Simulation summary

Task: estimate the PET-OMat-S (machine-learned potential) result for Y4FeRuNi2 (I4/mmm, No. 139) (-2.25% biaxial strain parallel to (110), zero out-of-plane strain) (remark: without LO-TO splitting).
Answer: ω_max(Γ) 220 1/cm